Computed values

[MS0] CaY2InS (P4/mmm, no. 123): density of electronic states g(E) within roughly 0.2 eV on either side of the Fermi level = 0.446 states/eV per atom